DFT-PBE predicts that PaCsO₃ [Pm3̄m, cubic] has a cell volume per atom of 17.7 Å^3/atom.
DFT (r2SCAN) predicts that K₂Ca₂CuO₈C₂ [Ccce, orthorhombic] has a cell volume per atom of 12.4 Å^3/atom.
DFT-PBE predicts that MnGdBr [P3̄m1, trigonal] has a cell volume per atom of 26.6 Å^3/atom.
r2SCAN+rVV10 gives Li₂SiAs₂ [P2₁2₁2₁, orthorhombic] a cell volume per atom of 19.0 Å^3/atom.